DFT results

Q: What does r2SCAN+rVV10 give for cesium calcium magnesium chloride (Cs₃Ca₂MgCl₉) in P3̄m1, trigonal?
A: The electrons per atom (filled shells, Cs 5p) is 6.0, the band centre from the valence band top (filled shells, Cs 5p) is -5.80 eV, the electrons per atom (filled shells, Cl 3p) is 5.8 and the band centre from the valence band top (filled shells, Cl 3p) is -1.09 eV.

Q: What does DFT (r2SCAN) give for CaEuO₂H₂I₂ in Cm, monoclinic?
A: The distance to the next valence band of its spin is 0.00 eV.

Q: What does DFT (r2SCAN) give for intermetallic Y₂Au₄InGa₃ in P4̄m2, tetragonal?
A: The unscreened plasma energy of free electrons is 5.61 eV, the least unscreened plasma energy over polarisations is 5.49 eV, the lowest plasmon is 12.03 eV, the plasmonic quality −ε1/ε2 at 633 nm is 0.41, the sunlight absorbed by an opaque piece is 37 % and the daylight through a 10 nm film is 32 %.

Task: estimate the r2SCAN+rVV10 result for K4SrCl6 in R-3c.
Answer: computed band gap 5.70 eV

Q: What does r2SCAN+rVV10 give for magnesium gallium chloride (Mg₃Ga₂Cl₈) in C2/m, monoclinic?
A: The energy above hull is 84 meV/atom, the cohesive energy is 3.44 eV/atom and the density is 2.50 g/cm³.

Q: What does r2SCAN+rVV10 give for PS₅Cl in P1, triclinic?
A: The mean electron mass is 1.30 m_e.

Q: What does DFT (r2SCAN) give for MnCoPtZn in F-43m?
A: The energy of formation is -0.37 eV/atom.

Q: What does r2SCAN+U give for Sr2CoNpO6 in P21/c?
A: The computed least direct gap is 2.35 eV and the computed band gap with spin-orbit coupling is 2.10 eV.